Computed values

Formula; Case; Theory; Remark; TS energy shift, covered minus clean surface, gas-referenced [eV]
reaction Ru(CH3)Cp(CO)2* → Ru(CH2)Cp(CO)2* + H* on Ru(0001) precovered with 6.3 CH3 per nm²; periodic surface cell of 1.59 square nanometres; RPBE//rev-vdW-DF2; "the barrier may be too high, as the path starts above the reactants' lowest state; the layer rearranges into a higher form than its reference, and a lower one may exist; the search may have missed a lower arrangement of the layer"; 2.31